Simulation summary

PBEsol predicts that Co-site Al (Al_Co) in CsCl-type cobalt monosilicide [Pm-3m] (on 1 of 16 sublattice sites) has a density of states within about 0.4 eV of the Fermi level of 0.796 states/eV per atom, a spin polarisation near the Fermi level of -9.72 %, a net spin moment of the cell of 2.169 μB and a largest spin moment on one atom of 0.163 μB.
HSE06 predicts that a neutral Ge self-interstitial (Ge_i) in triclinic potassium germanium trichloride (KGeCl3) [P-1] (30-atom cell, μi = μi(pure element)) has a formation energy of 2.1 eV.
r²SCAN gives cubic Ag2CuMg [Fm-3m] a formation energy of 0.0 eV per atom.
r²SCAN predicts that Bi-site Sb (Sb_Bi) in tetradymite Bi2STe2 (on 1 of 14 sublattice sites) (remark: doubtful: it includes the strain energy of another functional's geometry) has a substitution energy of 0.4 eV.
HSE06 gives Pb substituting for Bi in AgBiF4 [I41md] (1 in 4) a substitution energy of 1.5 eV.
r2SCAN+rVV10 gives rhombohedral CuNi3RhTa [R3m] a volume of 12 Å³ per atom.
DSH predicts that Ge-site Mn (Mn_Ge) in β-germanium(IV) nitride [P63/m] (on 1 of 18 sublattice sites) has a net spin moment of the cell of 3 μB and a largest spin moment on one atom of 3.522 μB.
PBEsol predicts that tetragonal Co4Rh [I4/mmm] has a formation energy of 0.1 eV per atom.
PBEsol predicts that monoclinic ordered CdGeP1.5As0.5 [C2] has an electron effective mass of 0.05 electron masses.
PBEsol gives tetragonal Cs2SnTe4Zn [I-42m] a bulk modulus of 18 GPa.
PBEsol predicts that cubic ordered SrZr0.5Ti0.5O3 [Fm-3m] has a volume of 13 Å³ per atom.
MACE-MPA-0+D3(BJ) (machine-learned potential) gives tetragonal AsB2P [P-4m2] a volume of 12 Å³ per atom.
r²SCAN gives a neutral vacancy on the Sn sublattice (V_Sn) in tetragonal NbSn4Ti [I4/mcm] (calculated in a cell of 24 atoms) a mean outward shift of the defect site's first shell of neighbours of -0.002 Å and a largest shift of a host atom of 0.735 Å.
r²SCAN predicts that Hf-site Cu (Cu_Hf) in tetragonal dihafnium silicide (Hf2Si) [I4/mcm] (doped with 25% copper) has a density of states within about 0.4 eV of the Fermi level of 0.654 states/eV per atom.
PET-OMat-S (machine-learned potential) gives the (001) surface of orthorhombic ordered Mg0.5Zn0.5S [Pnma] (13.7 Å thin film) a surface energy of 0.4 J/m².
r²SCAN gives Y3LuNi16Cd4 [P-43m] a density of states within about 0.4 eV of the Fermi level of 0.788 states/eV per atom and an energy of mixing from YNi4Cd and LuNi4Cd in the F-43m structure of 0.210 meV/atom.
HSE12s gives triclinic Ba6N2P [P-1] a density of states within about 0.4 eV of the Fermi level of 0.445 states/eV per atom.
r2SCAN+rVV10 gives a neutral vacancy on the Fe sublattice (V_Fe) (next to 2 Co, 6 Fe and 4 Ni) in monoclinic Co3Fe4Ni3 [Pm] (40-atom cell, μi = μi(pure element)) (remark: doubtful: it includes the strain energy of another functional's geometry) a formation energy of 1.7 eV.
r2SCAN+SOC gives a neutral Ba self-interstitial (Ba_i) in tetragonal Ag3Al4Ba2Zn [P-4m2] (calculated in a cell of 30 atoms) a density of states within about 0.4 eV of the Fermi level of 0.473 states/eV per atom.
optB86b-vdW predicts that monoclinic CdHgMgS3 [Cm] has a calculated widest gap near the Fermi level of 0.973 eV and a calculated gap between filled and empty levels of 0.973 eV.
r²SCAN gives the (100) surface of tetragonal FeO6Sb2 [P42/mnm] (4.7 Å thin film) a mean distance to the nearest neighbour of 1.936 Å, a distance between the film's outermost nuclei of 4.262 Å and a shortest distance between two atoms of 1.896 Å.
BEEF-vdW gives a neutral vacancy on the Se sublattice (V_Se) in a sheet of PdPtSeTe3 (calculated in a cell of 24 atoms) (remark: doubtful) a work function of 5.6 eV.
PBEsol+SOC predicts that Lu substituting for U in UNi4Zn [F-43m] (1 in 4) has a density of states within about 0.4 eV of the Fermi level of 1.049 states/eV per atom.
PBEsol predicts that Pt-site Pd (Pd_Pt) in hexagonal In2Pt3 [P63/mmc] (on 1 of 24 sublattice sites) has a substitution energy of -0.1 eV.